Compound; Symmetry; Functional; DOS within ~0.4 eV of E_F [states/eV per atom]; Maximum local spin moment [Bohr magnetons]
CrZnO2; Cmmm, No. 65; AM05; 0.270; 3.404